First-principles data

trifluoroacetylacetone (enol) adsorbed on bare Ir(111), adsorbed without dissociation, 0.98/nm² | r2SCAN+rVV10 | shortest interfacial C-Ir bond, adsorbate C to substrate Ir: 2.12 Å | shortest interfacial O-Ir bond, adsorbate O to substrate Ir: 2.12 Å | largest change in C–C bond distance upon adsorption: 0.151 Å | largest Δd(C-O) on adsorption: 0.139 Å | largest Δd(O-H) on adsorption: 0.050 Å